- cinnabar HgTe, biaxial ε_∥ = +2%, (0001) plane: PBE lattice strain Δd/d_0 of the (0001) planes -0.740 %
- SrAl4 [I4/mmm], +3% uniaxial strain along [001]: PBE energy difference ΔE with respect to the unstrained lattice 6.067 meV per atom, σ (uniaxial, tension positive) 2.868 GPa
- Zn2HfSnO6 [R3], +2% biaxial strain in the (0001) plane, other dimensions held: PBEsol (remark: doubtful: the cells may differ in a second way, such as a distortion that only some of them made, so their differences needn't come from the stated change) energy difference ΔE with respect to the unstrained lattice 11.11 meV per atom, mean in-plane normal stress in the tension-positive convention 6.476 GPa
- InAlPAs [Pm]: rev-vdW-DF2 calculated minimum direct energy gap 0.922 eV